When As on Se's site in NaCaScSe3 [C2/m] is calculated with the study of a defect (r2SCAN, against HSE06's band edges), the defect formation energy at mid-gap under the most favorable growth conditions is 0.83 eV. We ran r²SCAN on ScCoSi2 [Cmcm] and found that its bulk modulus B0 is 154 GPa.